trigonal Mo2S3Se (P3m1, No. 156)
functional: r²SCAN+rVV10
formation energy: -0.93 eV per atom

orthorhombic Cu3PSSe3 (Pmn2_1, No. 31)
functional: HSEsol
volume: 19.2 Å³ per atom

rhombohedral Co3Si5 (R-3m, No. 166)
functional: r2SCAN
formation energy: -0.41 eV per atom

monoclinic NaO6Rh3 (C2/m, No. 12)
functional: r2SCAN
formation energy: -1.04 eV per atom